| Compound | Symmetry | System | Method | Remark | Result |
|---|---|---|---|---|---|
| CsRbPtCl6 | F-43m | (110) surface, 3.7 Å thick film | DFT-PBEsol | - | electron affinity 4.3 eV |
| alpha-LiAlO2 | - | - | DFT-PBE | - | calculated direct band gap 6.317 eV |
| InGa2AsSb2 | P3m1 | As_In^{0}, 24-site supercell | DFT-PBEsol | - | average nearest-neighbor outward relaxation at the defect site -0.004 Å; largest host-atom relaxation distance 0.048 Å |
| HfTiO4 | Pc | (010) surface, 14.2 Å thick film | vdW-DF-cx | - | electron affinity 4.9 eV |
| α-SrSi2 | - | (001) surface, 8.2 Å thick film | DFT-PBEsol | doubtful: it includes the strain energy of another functional's geometry | surface formation energy 1.0 J m⁻² |
| MnFePt | P3m1 | (11-20) surface, 6.4 Å thick film | DFT (LDA) | doubtful | surface formation energy 2.9 J m⁻² |
| InGa2Al2As5 | R3m | - | DFT (LDA) | doubtful: the gap is so narrow that the bands may be inverted | average electron effective mass 0.04 m_0 |
| Si3Ge2Sn | P3m1 | (11-20) surface, 8.0 Å slab, dangling bonds saturated with H | DFT (LDA) | doubtful: it includes the strain energy of another functional's geometry | surface energy γ relative to the bulk crystal and gas-phase H2 0.029 J m⁻² |
| NbW2MoSe8 | Pmm2 | Sb substituting for Se (next to 2 Nb and 1 W), 12.5% Sb | DFT-PBE | doubtful: the average over energy may be far from the value at the Fermi level itself, and can even change the other way | density of states within about 0.4 eV of the Fermi energy 0.278 states/eV per atom |
| beta-Ge3N4 | P6_3/m | (0001) surface, 7.7 Å thick film | DFT-r2SCAN | - | electron affinity 5.1 eV |
| NiAs-type CrTe | P6_3/mmc | (10-10) surface, 10.5 Å thick film | DFT-PBE | - | density of states within about 0.2 eV of the Fermi energy 0.568 states/eV per atom; electron spin polarization in an energy window around EF 32.44 %; maximum site-projected spin moment 3.673 Bohr magnetons |
| W4SeTe7 | Pm | nanosheet, 1 monolayer | PBE+D3(BJ) | - | average nearest-neighbor distance ⟨dNN⟩ 2.716 Å; thickness excluding van der Waals radii 10.82 Å; unit-cell parameter a 3.442 Å; unit-cell edge length b 6.186 Å |